dicesium uranium hexachloride (No. 164)
functional: time-dependent LDA
main EELS peak energy (TDDFT): 22.6 eV

BCoMo (Pnma)
functional: time-dependent LDA
main EELS peak energy (TDDFT): 26.7 eV

CuAl2-type dimolybdenum boride
functional: time-dependent LDA
main EELS peak energy (TDDFT): 25.3 eV

AlReSi$_5$W$_2$ (I4mm)
functional: time-dependent LDA
main EELS peak energy (TDDFT): 21.9 eV

Al$_2$CaGd$_2$O$_7$ (I4/mmm)
functional: time-dependent LDA
main EELS peak energy (TDDFT): 34.1 eV

Mo6IrSi (Pm-3)
functional: time-dependent LDA
main EELS peak energy (TDDFT): 24.8 eV

AlRbCl4 (Fddd)
functional: time-dependent LDA
main EELS peak energy (TDDFT): 21.1 eV

Cl$_6$RaSi (R$\bar{3}$m)
functional: time-dependent LDA
main EELS peak energy (TDDFT): 22.8 eV

elpasolite cesium sodium lanthanum bromide
functional: time-dependent LDA
main EELS peak energy (TDDFT): 20.5 eV

silicon diphosphide (SiP$_2$) (P$\bar{4}$2$_1$m)
functional: time-dependent LDA
main EELS peak energy (TDDFT): 17.9 eV

IrRhSi$_2$ (P2$_1$/m)
functional: time-dependent LDA
main EELS peak energy (TDDFT): 23.3 eV

MoTc3Al2B4 (Amm2)
functional: time-dependent LDA
main EELS peak energy (TDDFT): 24.5 eV

Cl$_{60}$Co$_8$S$_9$ (P2)
functional: time-dependent r²SCAN
main EELS peak energy (TDDFT): 23.5 eV

RaMgCl4 (I41/a)
functional: time-dependent LDA
main EELS peak energy (TDDFT): 22.0 eV

hexagonal niobium diboride
functional: time-dependent LDA
main EELS peak energy (TDDFT): 24.5 eV

Nb2W3C3N2 (Amm2)
functional: time-dependent LDA
main EELS peak energy (TDDFT): 26.9 eV

AlB$_4$Re$_3$W (Imm2)
functional: time-dependent LDA
main EELS peak energy (TDDFT): 27.0 eV

B$_4$CTc$_3$ (P$\bar{6}$m2)
functional: time-dependent LDA
main EELS peak energy (TDDFT): 27.9 eV

Al3O3N (R-3m)
functional: time-dependent r²SCAN
main EELS peak energy (TDDFT): 25.2 eV

aluminum arsenide (AlAs)
functional: time-dependent LDA
main EELS peak energy (TDDFT): 15.7 eV

cesium hexachlorotungstate(IV) (Cs$_2$WCl$_6$) (I4/mmm)
functional: time-dependent LDA
main EELS peak energy (TDDFT): 22.8 eV

CsGdS$_2$ (R$\bar{3}$m)
functional: time-dependent LDA
main EELS peak energy (TDDFT): 20.2 eV

Ir$_6$OsRh (Fm$\bar{3}$m)
functional: time-dependent LDA
main EELS peak energy (TDDFT): 33.1 eV

WC-type osmium monoboride
functional: time-dependent LDA
main EELS peak energy (TDDFT): 30.0 eV

AlOs$_2$Ti (Fm$\bar{3}$m)
functional: time-dependent r²SCAN
main EELS peak energy (TDDFT): 25.2 eV

CaLiNSn (I4mm)
functional: time-dependent r²SCAN
main EELS peak energy (TDDFT): 14.2 eV

Ir3PtBe4 (Im-3m)
functional: time-dependent r²SCAN
main EELS peak energy (TDDFT): 26.8 eV

BeIrORu (P3m1)
functional: time-dependent r²SCAN
main EELS peak energy (TDDFT): 30.9 eV

CTc$_2$ (P$\bar{3}$1m)
functional: time-dependent LDA
main EELS peak energy (TDDFT): 28.4 eV

MoAl3B8 (Fmmm)
functional: time-dependent r²SCAN
main EELS peak energy (TDDFT): 23.1 eV

CaCl$_6$Mg$_2$ (P$\bar{3}$1m)
functional: time-dependent LDA
main EELS peak energy (TDDFT): 19.5 eV

H-phase CSTi$_2$
functional: time-dependent LDA
main EELS peak energy (TDDFT): 22.8 eV